{"formula": "GeSi3", "sg": "P-4m2", "case": "Ba on Ge's site, an ordered alloy", "xc": "DD-RSH-CAM", "remark": "a charge may not be stable; this method missed its lab check", "transition level below conduction band (-1/-2) [eV]": 0.02}
{"formula": "aluminum nitride AlN", "case": "molybdenum atom occupying an aluminum lattice site (MoAl), charge -1, spin 2, about C1 symmetry, nucleus: N with 3 Al at 1.82 to 1.84 Å and 1 Mo at 2.18 Å, 2.18 Å from the atom with the most spin", "xc": "PBEsol on HSE06 geometries", "remark": "the sign means little, as η is near 1", "quadrupole coupling eQVzz/h of ¹⁴N [MHz]": 0.37}
{"formula": "amorphous In2O3", "case": "In atom (neighbours O at 2.13, 2.17, 2.19, 2.22 and 2.33 Å; H at 1.91 Å; nearest metal In at 3.25 Å; 1.91 Å from the defect) at an O vacancy holding one H (charge +1; as H on metal; the missing O was bonded to 4 In; nearest metals In at 2.1 Å, In at 2.1 Å, In at 2.4 Å, In at 2.5 Å and In at 3.5 Å)", "xc": "r2SCAN ΔSCF", "remark": "not checked against measurements; a learned potential made the glass; without the cell's charged background, about 0.2 eV higher per unit of positive charge", "core-level In 3d binding-energy shift (relative to its element's mean in the defect-free film) [eV]": 0.30}
{"formula": "aqueous cleavage of the Si-H bond of Si-H at a corner of a ten-atom cage cut from silicon and capped with H, as on a (111) face (a cluster model of silicon) by water (helped by H3PO4)", "case": "3 additional explicit water molecules, 1 M etchant, associative mechanism", "xc": "ωB97M-V/SMD//B3LYP-D4", "remark": "this method missed its lab check; the change with temperature is unreliable", "Gibbs energy barrier at 80 °C (largest rise from the reactants or any minimum reached first) [kJ/mol]": 173.7, "log10 of the Eyring rate per bond in s⁻¹ (80 °C, 1 mol/L of etchant)": -12.8, "Gibbs energy barrier at 160 °C (largest rise from the reactants or any minimum reached first) [kJ/mol]": 191.2, "log10 of the Eyring rate per bond in s⁻¹ (160 °C, 1 mol/L of etchant)": -10.1}
{"formula": "6-coordinate surface site on α-AlF3(01-12)", "case": "reaction Al* + 3 F* + 2 HI(g) → Al vacancy + AlFI2(g) + 2 HF(g) at a top Al atom (originally bonded to 6 F), in-plane supercell area: 1.92 nm2", "xc": "ωB97M-V//r2SCAN+rVV10", "remark": "r2SCAN+rVV10 missed its lab check on which materials etch", "overall reaction energy per atom removed [eV]": 6.17}
{"formula": "α-Al2O3", "sg": "R-3c", "case": "hafnium–nitrogen defect pair (HfAl–NO), charge -1, spin 1/2, about C1 symmetry, nucleus: Hf with 1 N at 2.05 Å and 5 O at 2.06 to 2.21 Å, part of the defect and with the most spin", "xc": "r2SCAN on HSE06 geometries", "remark": "hardly checked against measurements for such a metal; the orbital term is left out, and may be large; the isotropic part lacks core polarization", "isotropic ¹⁷⁷Hf hyperfine coupling a [MHz]": -46.5, "axial ¹⁷⁷Hf hyperfine coupling b (A∥ = a + 2b) [MHz]": -16.4}
{"formula": "a-InGaO (In:Ga = 1:1)", "case": "mean spectrum of 64 random O atoms, defect-free, 1 eV broadening, energy axis calibrated against the measured ZnO peak", "xc": "r2SCAN with a full core hole", "remark": "not checked against measurements; a learned potential made the glass", "peak cross-section of the O K-edge absorption (1st of 2 peaks) [Mb]": 0.91, "peak cross-section of the O K-edge absorption (2nd of 2 peaks) [Mb]": 0.79}
{"formula": "the reaction AlH(CH3)2* → AlH(CH3)* + CH3* on Al/Sc-terminated Al3Sc(111) precovered with 5.2 I per nm²", "case": "1.16 nm² cell", "xc": "optB88-vdW//rev-vdW-DF2", "remark": "the same calculation in rev-vdW-DF2 missed its lab check on clean surfaces' barriers; only an estimate, as no saddle converged", "reverse activation barrier from the separately adsorbed products [eV]": 0.90, "energy of the transition state relative to the gas-phase reactant [eV]": -0.33}
{"formula": "Rh(acac)(CO)2 adsorbed on Rh(211) precovered with 5.6 CH3 per nm²", "case": "1.78 nm² cell, acac: acetylacetonate", "xc": "optB88-vdW//rev-vdW-DF2", "remark": "the same calculation in rev-vdW-DF2 missed its lab check on clean surfaces", "adsorption energy (negative if bound) [eV]": -2.33}
{"formula": "scission of surface-bound (CH3)2NNH2 into surface-bound N(CH3)2 and NH2 on Mo(110) predosed with Cl to 8.0 atoms/nm²", "case": "periodic surface cell of 1.12 square nanometres", "xc": "harmonic transition-state theory on optB88-vdW//rev-vdW-DF2", "remark": "the same calculation in rev-vdW-DF2 missed its lab check on clean surfaces' barriers; the layer rearranges into a higher form than its reference, and a lower one may exist; the barrier may be too high, as the path starts above the reactants' lowest state; may be too fast, as any rise to the separated fragments isn't counted", "log10 of the forward rate constant in s⁻¹ (200 °C)": 3.6, "log10 of the forward rate constant in s⁻¹ (300 °C)": 5.1, "log10 of the forward rate constant in s⁻¹ (400 °C)": 6.2}
{"formula": "the gas-phase oxidative addition NiCl2 + GeH4 → NiH(GeH3)Cl2", "xc": "ωB97X-D3(BJ)", "remark": "spin-contaminated; a species has a lower, rearranged form", "reaction entropy at 298 K and 1 bar [J/(mol K)]": -114.2, "zero-point contribution to the reaction enthalpy [kJ/mol]": -4.2}
{"formula": "exchange reaction SiF2(CH3)2(g) + Al(CH3)3(g) → SiF(CH3)3(g) + Al(CH3)2F(g)", "xc": "CCSD(T)//ωB97X-D3(BJ)", "remark": "not checked against measurements", "activation enthalpy at 298 K (from separated reactants, singlet path) [kJ/mol]": 61.5}
{"formula": "amorphous Hf2Si2O5N2", "case": "reaction Hf-O + NH3 → Hf-NH2 + H-O of one molecule with one Hf-O bond, at one 1.89 Å bond picked as typical, with the attacked Hf bonded to 3 O and 2 N, and the leaving O to 1 Si and 1 Hf at an angle of 157° to the bond, in the product", "xc": "r2SCAN+rVV10", "remark": "a learned potential made the glass; the attacked bond doesn't fully break", "distance from the attacked Hf to the leaving O [Å]": 2.04, "distance from the attacked Hf to the molecule's N [Å]": 2.10, "distance from the molecule's N to the transferred H [Å]": 3.48, "distance from the leaving O to the transferred H [Å]": 1.03}
{"formula": "O vacancy in the near-interface region of La-doped HfO2/SiO2 on Si(001)", "case": "4.8 Å into the amorphous HfO2 from interface 2, the first interface of SiO2 with HfO2, total charge 0, reaction: the O vacancy + H2 → 2 H on its cations", "xc": "r2SCAN + transition-state theory with a kT/h prefactor", "remark": "one path at one site in one model; the reactants have a lower arrangement; not checked against measurements", "log10 of the zero-point-corrected forward rate per second (at 125 °C)": 10.7, "log10 of the zero-point-corrected forward rate per second (at 400 °C)": 11.9}
{"formula": "dissociation of adsorbed Hf(NH2)F2 into adsorbed Hf(NH)F2 and H on the Hf/N-terminated HfN(100) surface", "xc": "harmonic transition-state theory on optB88-vdW//rev-vdW-DF2", "remark": "the same calculation in rev-vdW-DF2 missed its lab check on barriers; the barrier may be too low, as DFT didn't follow the whole path", "log10 of the forward rate constant in s⁻¹ (200 °C)": 5.5, "log10 of the forward rate constant in s⁻¹ (300 °C)": 6.8, "log10 of the forward rate constant in s⁻¹ (400 °C)": 7.7, "log10 of the backward rate constant in s⁻¹ (300 °C, per site at unit coverages)": 2.4}
{"formula": "P diffusion along the coincidence interface of Ru(0001) with O-terminated α-quartz SiO2(0001)", "case": "13:4 lattice match, 13.9° rotation, strains of -0.9% and -0.9% in SiO2", "xc": "r²SCAN", "remark": "this method missed its lab check; an idealized interface", "energy of the substitutional P above the most stable state of P there [eV]": 0.62, "energy of the pair of substitutional P and a vacancy on Ru sites above the most stable state of P there [eV]": 0.59, "energy of the P interstitial or interstitialcy above the most stable state of P there [eV]": 0.00}
{"formula": "bare Si(001) slab with the (2×1) reconstruction", "case": "band of the twist of SiH2 bonded to C and Si (mixed with the antisymmetric Si-C stretch of C bonded to four Si; one mode per cell) at the reacting site after the step Si2H6(g) → Si2H5* + H* (at the two atoms of one dimer (bare Si and bare C)), slab model with a cell area of 2.4 nm²", "xc": "rev-vdW-DF2", "remark": "the product may have lower forms", "harmonic wavenumber [cm-1]": 744}
{"formula": "α-cristobalite SiO2(101) with a single-silanol density of 4.9 nm⁻²", "case": "band of the Si-O stretch of OH bonded to Si (mixed with the bend of OH bonded to Si; motion of the slab's own bonds; the lower in wavenumber of 2 such; 2 modes per cell) at the reacting site before the step O-MoOCl3* + NH3 → O-MoOCl2(NH2)* + HCl (earlier: MoOCl4 binds at O-H and loses Cl as HCl), slab model with a cell area of 1.6 nm²", "xc": "PBEsol", "remark": "not checked against measurements; less sure, as it couples to atoms that were held; rough, from few k-points", "infrared intensity (per cell, summed over both in-plane directions) [km/mol]": 820}
{"formula": "Si(SiH3)3-SiH3 + ClO⁻ reaction in water (Si–Si bond oxidation, silicon cluster model)", "case": "extra explicit H2O: 3, etchant: 1 mol/L, reaction type: multistep oxidation", "xc": "ωB97M-V/C-PCM//B3LYP-D4", "remark": "this method missed its lab check; the change with temperature is unreliable; only the oxidant's O transfer was searched, and its Cl transfer may be much faster", "log10 of the Eyring rate per bond in s⁻¹ (80 °C, 1 mol/L of etchant)": 3.6}
{"formula": "shorted capacitor of wurtzite Al0.67Sc0.33N (0001) on Pt(111) and under W-ended WN(0001)", "case": "8 cation planes thick, ordered alloy with zigzag chains of the rarer cation, fcc Pt and NiAs-type WN strained to fit the film, abrupt single-domain model, polarized away from the top interface, at the interface that the polarization points toward", "xc": "r2SCAN+rVV10", "remark": "not checked against measurements", "distance from the film's outermost cations to the electrode's first plane [Å]": 2.41, "buckling of the electrode's first plane [Å]": 0.10, "Bader charge of the nearer half of the electrode [e/nm²]": -5.54, "mean Bader charge of the film's outermost N [e]": -2.18, "greatest height of the film's N beyond its outermost cations [Å]": -0.50}
{"formula": "polar o-HfO2 with 6.25% of the cations replaced by Na and 4.69% of the O sites left vacant as compensation", "case": "σ = 0, single SQS configuration, Hf30Na2O61", "xc": "LDA", "remark": "not checked against measurements; the polar phase is strongly distorted", "mean optical permittivity": 4.95}
{"formula": "a single Pb adatom on TiN(111), with a full layer of NH in the places of the next N", "xc": "transition-state theory on r2SCAN+rVV10", "remark": "this method missed its lab check on barriers; an idealized termination", "rate per path of hopping in the easiest direction (25 °C) [s⁻¹]": 870000, "rate per path of hopping in the easiest direction (100 °C) [s⁻¹]": 1.9e+07, "rate per path of hopping in the easiest direction (250 °C) [s⁻¹]": 6.5e+08, "rate per path of hopping in the easiest direction (400 °C) [s⁻¹]": 4.6e+09}
{"formula": "In on Hf's site near the interface of amorphous HfO2 on amorphous InGaZn4O7", "case": "6.0 Å into the amorphous HfO2 from interface 2, at a site bonded to 6 O, Fermi level at the VBM of amorphous InGaZn4O7, against tetragonal In and hcp Hf", "xc": "r²SCAN", "remark": "one site in one model; not checked against measurements", "formation energy (charge +1) [eV]": 6.99, "formation energy (charge 0) [eV]": 7.94, "formation energy (charge -1) [eV]": 8.41}
{"formula": "saddle point for the gas-phase W(CH3)6 + HI → W(CH3)5I + CH4 protonolysis reaction", "case": "on the singlet surface", "xc": "ωB97X-D3(BJ)", "H-C distance (forming bond) [Å]": 1.83, "H-C Mayer bond order (forming bond)": 0.11}
{"formula": "N vacancy in the vicinity of the a-Si3N4/a-Al2O3 interface", "case": "3.1 Å from interface 2 on the amorphous Si3N4 side, bonded to 3 Si atoms, EF at the valence-band top of amorphous Si3N4, relative to molecular N2", "xc": "r²SCAN", "remark": "one site in one model; not checked against measurements", "formation energy (charge +3) [eV]": 2.59, "formation energy (charge 0) [eV]": 4.21, "formation energy (charge -1) [eV]": 5.99}
{"formula": "dissociation of adsorbed Ir(CH2CHCH2)3 into adsorbed Ir(CH2CHCH2)2(CH2CCH2) and H on NH-precovered Ir(111) (3.7 NH per nm²)", "case": "periodic surface cell of 1.61 square nanometres", "xc": "harmonic transition-state theory on optB88-vdW//rev-vdW-DF2", "remark": "the same calculation in rev-vdW-DF2 missed its lab check on clean surfaces' barriers; the layer rearranges into a lower form than its reference; counts from the reactant's rearranged layer; the top may be too high, as its layer is in a higher form than the reactant's; the search may have missed a lower arrangement of the layer; the barrier may be too low, as DFT didn't follow the whole path; may be too fast, as any rise to the separated fragments isn't counted", "log10 of the forward rate constant in s⁻¹ (200 °C)": 9.4, "log10 of the forward rate constant in s⁻¹ (300 °C)": 9.9, "log10 of the forward rate constant in s⁻¹ (400 °C)": 10.2}
{"formula": "Co_Mo-V_Te defect pair in a free-standing 2H-MoTe2 monolayer", "xc": "HSE06", "remark": "such values missed their lab check", "transition level above valence band (+2/+1) [eV]": -0.17, "transition level below conduction band (+2/+1) [eV]": 1.74, "transition level relative to the vacuum level (+2/+1) [eV]": -5.39, "transition level above valence band (+1/0) [eV]": 0.23, "transition level below conduction band (+1/0) [eV]": 1.34, "transition level relative to the vacuum level (+1/0) [eV]": -4.98}
{"formula": "the aqueous cleavage of the Si-N bond of SiF3-NHSiH3 (a cluster model of silicon nitride) by H3PO4", "case": "4 further explicit waters, etchant at 1 mol/L, associative path", "xc": "ωB97M-V/SMD//B3LYP-D4", "remark": "this method missed its lab check; in ωB97M-V/SMD it lies below a neighboring minimum, so is no barrier from that side", "Gibbs energy of the fourth transition state relative to the separated reactants (H transfer, 25 °C) [kJ/mol]": -32.3}
{"formula": "bare Ge(100), with buckled dimers (p(2×2))", "case": "Co atom (bonded to 7 C, and to Ge of the surface) of intact adsorbed CoCp(CO)2, coverage 0.78 per nm²", "xc": "PBEsol ΔSCF on r2SCAN+rVV10 geometries", "remark": "its lab check passed, but had no case like this; its calibration, in a metal, may not carry over; less sure, as electrons probably drifted into a level that the hole pulls down; less sure for a transition metal in a compound", "core-level Co 2p3/2 binding energy (from the vacuum level of the adsorbate-free surface, calibrated to one measured line) [eV]": 785.92}
{"formula": "amorphous phase of In-Ga-Zn-O with 1:3:6 cation stoichiometry", "case": "Ga atom (bonded to 4 O; 3.07 Å from the defect) (the lower in shift of 2 such) at an O vacancy (charge +2; the missing O was bonded to 1 Ga and 2 Zn; nearest metals Zn at 2.3 Å, Zn at 2.4 Å, Zn at 2.9 Å, Ga at 3.0 Å and Ga at 3.1 Å)", "xc": "r²SCAN", "remark": "not checked against measurements; a learned potential made the glass; includes a lasting rearrangement of the glass; without the cell's charged background, about 0.2 eV higher per unit of positive charge; with the core hole its sign may differ", "initial-state Ga 1s binding-energy shift (relative to its element's mean in the defect-free film) [eV]": -0.43, "initial-state Ga 1s binding-energy shift (relative to the same atom without the defect) [eV]": -0.01}
{"formula": "a-InZnO (In:Zn = 1:3)", "case": "Zn atom (neighbours O at 2.00, 2.02 and 2.08 Å; H at 1.62 Å; nearest metal Zn at 2.68 Å; 1.62 Å from the defect) at an O vacancy with one H 3.0 Å away (charge -1; as H on metal; the missing O was bonded to 1 In and 3 Zn; the metals nearest to the vacant site are Zn at 1.4 Å, Zn at 1.5 Å, In at 2.1 Å, Zn at 2.5 Å and Zn at 3.2 Å)", "xc": "LAK ΔSCF on r2SCAN geometries", "remark": "not checked against measurements; a learned potential made the glass; it may ionize in a larger cell; metals trap two of the electrons, and in HSE06 such forms are almost never as stable as charge +1; without the cell's charged background, about 0.2 eV higher per unit of positive charge", "core-level Zn 2p binding-energy shift (relative to its element's mean in the defect-free film) [eV]": 0.31}
{"formula": "a-GaZnO (Ga:Zn = 1:2)", "case": "O atom (bonded to 4 Zn at 1.90 to 2.01 Å), defect-free, melt-quenched sample 5", "xc": "LAK on r2SCAN geometries", "remark": "such values missed their lab check; a learned potential made the glass", "quadrupole coupling C_Q of ¹⁷O [MHz]": -1.13}